Simulation summary

compound	space group	case	theory	remark	result
Ca6As2ICl2Br3	Pmm2	-	DFT-PBEsol	-	V/N 28.7 Å³ per atom
Rb2CaSnCl6	No. 146	neutral Vac(Rb) (site 1 of 2), simulation box of 30 atoms	B3LYP	-	computed largest Eg near the Fermi energy 3.307 eV; computed energy of the lowest unoccupied state relative to the highest occupied state 1.327 eV; total magnetic moment per cell 1 Bohr magnetons; maximum spin magnetic moment on a single atom 0.324 Bohr magnetons
TaNbS2F4	No. 123	neutral Nb(Ta), 32-atom supercell, referenced to the pure elements	DFT-PBEsol	-	defect formation energy -0.21 eV
Sr	-	(311) film, about 8 Å thick	DFT (LDA)	-	computed VBM–CBM gap 0.00 eV
RhCuAl4	No. 97	(100) slab, 6.0 Å thick film	DFT-PBE	-	surface energy per unit area 1.48 J/m^2
PTaO4	Cmmm	-	DFT-PBEsol	-	V/N 9.5 Å³ per atom
Li3Zn2SbO6	No. 12	(010) slab, 13.4 Å thick film	DFT-PBEsol	-	valence band maximum below the vacuum level 5.59 eV
RuIr2Si6	No. 139	(100) slab, 5.9 Å thick film	DFT-PBEsol	-	surface energy per unit area 1.44 J/m^2
Cu5Zn2	R-3m	(11-20) surface, 5.3 Å film	DFT-PBEsol	-	electronic DOS in a window of about ±0.2 eV centered on the Fermi energy 0.312 states/eV per atom
Ti4ZnSiC2	No. 187	-	RPBE	-	electronic DOS in a window of about ±0.4 eV centered on the Fermi energy 0.502 states/eV per atom
Fe3Co4Ni5	No. 47	-	DFT-PBEsol	doubtful: it includes the strain energy of another functional's geometry	E_f -0.03 eV atom⁻¹
HgMg2SeTe2	Imm2	(100) surface, 4.5 Å film	DFT-PBE	doubtful: it includes the strain energy of another functional's geometry	surface energy per unit area 0.20 J/m^2
In2GaAlAs4	No. 160	neutral Ga(As) (next to 1 Al and 3 In), simulation box of 32 atoms	DFT-r2SCAN	-	average outward displacement of the defect's nearest neighbors 0.009 Å; largest host-atom relaxation distance 0.137 Å
Au2In3Sn	No. 166	(10-11) slab, 4.0 Å thick film	vdW-DF-C09	-	electronic DOS in a window of about ±0.2 eV centered on the Fermi energy 0.594 states/eV per atom
Cd4SSe3	No. 160	Au(Cd) (site 3 of 4), 25% Au substitution	DFT-PBEsol	-	cell length a 4.206 Å; length of lattice vector c 41.39 Å; average nearest-neighbor distance at the 4-coordinate dopant site 2.522 Å; relative change in mean atomic volume -3.373 %
GaAl	Aem2	Pb substituting for Ga, 1 in 16	optB88-vdW	-	electronic DOS in a window of about ±0.4 eV centered on the Fermi energy 0.272 states/eV per atom